Calculated properties

formula & space group & case & method & remark & ΔE$_f$ [eV] \\
\hline
Cd2 K2 S1 Te2 & No. 12 & neutral interstitial Te (Te$_\text{i}$), 28-atom host supercell, chemical potentials taken from the elemental phases & SevenNet-0 (machine-learned potential) & - & 0.6 \\
Ge1 Pd1 Pt1 & No. 186 & neutral Pd vacancy (VPd), 36-atom host supercell, chemical potentials taken from the elemental phases & PBEsol & - & 1.1 \\
B1 Co3 Sn1 & No. 221 & neutral Sn vacancy (VSn), 35-atom host supercell, chemical potentials taken from the elemental phases & MS-PBEl & doubtful: it includes the strain energy of another functional's geometry & 1.6 \\
In3 La5 & No. 15 & neutral In vacancy (VIn) (next to 2 In and 8 La), in the lanthanum-rich limit, using a cell of 32 atoms & r2SCAN+SOC & doubtful: it includes the strain energy of another functional's geometry & 0.8 \\
Nb1 O5 Ta1 & No. 10 & neutral antisite Ta on the Nb sublattice (TaNb), 28-atom host supercell, chemical potentials taken from the elemental phases & SCAN & doubtful: it includes the strain energy of another functional's geometry & -1.1 \\
SnGe2STe2 & Pm & neutral H interstitial, 24-atom cell, from the pure elements & PBEsol & - & 1.1 \\
Co4 Mg1 Zr1 & No. 216 & neutral antisite Zr on the Co sublattice (ZrCo), 24-atom host supercell, chemical potentials taken from the elemental phases & r2SCAN & - & 1.4 \\
Ag2 Au9 Sn1 & No. 123 & neutral interstitial C atom (C$_\text{i}$), 24-atom host supercell, chemical potentials taken from the elemental phases & HSE06 & doubtful: it includes the strain energy of another functional's geometry & 4.3 \\
As1 Ga6 P2 Sb3 & No. 1 & neutral Ga vacancy (VGa) (site 6 of 6), 24-atom host supercell, chemical potentials taken from the elemental phases & r2SCAN+SOC & doubtful: it includes the strain energy of another functional's geometry & 2.5 \\
Ni1 P1 S1 & No. 29 & neutral antisite S on the P sublattice (SP), 24-atom host supercell, chemical potentials taken from the elemental phases & PET-OMat-S (machine-learned potential) & - & 0.5 \\
Ti4GeSi & P4/mcc & neutral Ge vacancy, 24-atom cell, from the pure elements & PET-OMat-S (machine-learned potential) & - & 2.5 \\
Ge2 Nb1 Ti2 & No. 127 & neutral Nb vacancy (VNb), 40-atom host supercell, chemical potentials taken from the elemental phases & HSE06 & doubtful: it includes the strain energy of another functional's geometry & 3.4 \\
Al1 Pd3 Pt4 & No. 139 & neutral Pd vacancy (VPd) (next to 4 Al and 8 Pt), 32-atom host supercell, chemical potentials taken from the elemental phases & PBEsol & - & 1.3 \\
Pt1 S6 Sn1 Ti1 & No. 8 & neutral interstitial Pt (Pt$_\text{i}$), 27-atom host supercell, chemical potentials taken from the elemental phases & LDA & doubtful: it includes the strain energy of another functional's geometry & 0.4 \\
Fe1 Ta1 Ti2 & No. 123 & neutral interstitial C atom (C$_\text{i}$), 32-atom host supercell, chemical potentials taken from the elemental phases & PBEsol & - & -1.5 \\
La1 Pt2 Si1 Zn1 & No. 129 & neutral interstitial C atom (C$_\text{i}$), 30-atom host supercell, chemical potentials taken from the elemental phases & r2SCAN+D3(BJ) & doubtful: it includes the strain energy of another functional's geometry & 1.3 \\
Ag3 F2 Se1 & No. 71 & neutral Se vacancy (VSe), 30-atom host supercell, chemical potentials taken from the elemental phases & PBEsol & - & 0.7 \\
Cd1 Se1 Te5 Zn5 & No. 8 & neutral interstitial Se (Se$_\text{i}$), 36-atom host supercell, chemical potentials taken from the elemental phases & PBEsol & - & 1.0 \\
Ca2 Pt3 Zn1 & No. 166 & neutral Zn vacancy (VZn), 24-atom host supercell, chemical potentials taken from the elemental phases & PBEsol & - & 1.9 \\
Al7 Ga1 N8 & No. 42 & neutral Al vacancy (VAl) (site 2 of 4), 48-atom host supercell, chemical potentials taken from the elemental phases & LDA & doubtful: it includes the strain energy of another functional's geometry & 8.3 \\
Ca2Ir4ZnGa3 & P-4m2 & neutral Ir-on-Zn antisite, 40-atom cell, from the pure elements & r2SCAN+D3(BJ) & - & 1.3 \\
In2 Mg6 Zn1 & No. 189 & neutral In vacancy (VIn), 27-atom host supercell, chemical potentials taken from the elemental phases & r2SCAN+D3(BJ) & doubtful & 1.3 \\
Hf1 O8 Ti2 W1 & No. 5 & neutral antisite Hf on the Ti sublattice (HfTi), 36-atom host supercell, chemical potentials taken from the elemental phases & PBEsol & - & -0.8 \\
Ge1 La1 Zr1 & No. 129 & neutral Zr vacancy (VZr), 24-atom host supercell, chemical potentials taken from the elemental phases & r2SCAN & - & 1.6 \\
Ge1 La2 Ni2 Si1 & No. 99 & neutral antisite Ni on the Ge sublattice (NiGe), 24-atom host supercell, chemical potentials taken from the elemental phases & HSE06 & doubtful: it includes the strain energy of another functional's geometry & 2.0 \\
Cu3 Mo1 Se4 & No. 215 & neutral antisite Cu on the Se sublattice (CuSe), 32-atom host supercell, chemical potentials taken from the elemental phases & vdW-DF3-opt1 & doubtful: it includes the strain energy of another functional's geometry & 2.8 \\
Mn5 Nb6 Ru1 & No. 71 & neutral Nb vacancy (VNb) (next to 7 Mn, 6 Nb and 1 Ru), 24-atom host supercell, chemical potentials taken from the elemental phases & N12 & doubtful: it includes the strain energy of another functional's geometry & 3.8 \\
Nb1 Se5 Te3 W3 & No. 156 & neutral Se vacancy (VSe) (site 1 of 5), 36-atom host supercell, chemical potentials taken from the elemental phases & r2SCAN+rVV10 & - & 3.5 \\
Ag3 Cs1 Se2 & No. 12 & neutral Ag vacancy (VAg) (next to 7 Ag and 3 Se), 36-atom host supercell, chemical potentials taken from the elemental phases & r2SCAN+D3(BJ)+SOC & doubtful: it includes the strain energy of another functional's geometry & 0.8 \\
InB5N4As2 & Cm & neutral B vacancy (site 3 of 5), 36-atom cell, from the pure elements & PBEsol & - & -1.5 \\
S1 Sb2 Sc3 & No. 164 & neutral S vacancy (VS), 24-atom host supercell, chemical potentials taken from the elemental phases & HSE06 & doubtful: it includes the strain energy of another functional's geometry & 4.6 \\
Ag4 Au5 Zn4 & No. 2 & neutral Ag vacancy (VAg), 26-atom host supercell, chemical potentials taken from the elemental phases & MACE-MPA-0 (machine-learned potential) & - & 0.5 \\